DFT results

## Sn6SSe2Te3 (C2/m)
PET-OMat-S (machine-learned potential) results
bulk modulus B_0: 45 GPa

## Pb3Si2C (I-4m2)
PBE results
bulk modulus B_0: 50 GPa

## Ga2AlBN2As2 (P3m1)
MACE-MPA-0 (machine-learned potential) results
bulk modulus B_0: 87 GPa

## IrO2 (Pa-3)
PBEsol results
bulk modulus B_0: 328 GPa

## KAlTe2 (P3m1)
SevenNet-0 (machine-learned potential) results
bulk modulus B_0: 18 GPa

## simple cubic antimony
LDA results
bulk modulus B_0: 65 GPa
experiment: Sb (R-3m): bulk modulus = 38.3 GPa (298 K, isothermal)

## SnGeTe2 (Pm)
PBEsol results
bulk modulus B_0: 37 GPa

## RbTlTe2 (P63/mmc)
PBEsol results
bulk modulus B_0: 25 GPa

## Sc2AlN3 (P-3m1)
PBE results
bulk modulus B_0: 212 GPa

## Hg5STe4 (R3m)
Stillinger-Weber (force field) results
bulk modulus B_0: 46 GPa

## PbMnTe2 (C2/m)
MACE-MPA-0 (machine-learned potential) results
bulk modulus B_0: 45 GPa

## InAl2P3 (Cmc21)
PET-OMat-S (machine-learned potential) results
bulk modulus B_0: 74 GPa

## A15 trimolybdenum silicide (Pm-3n)
PW91 results
bulk modulus B_0: 250 GPa

## Ga2Ni2Sn (P4/mbm)
SevenNet-0 (machine-learned potential) results
bulk modulus B_0: 120 GPa

## La2Ni8GaCu (P-6m2)
MACE-MPA-0 (machine-learned potential) results
bulk modulus B_0: 126 GPa

## barium metasilicate (BaSiO3) (Amm2)
rigid-ion Morse (force field) results
bulk modulus B_0: 92 GPa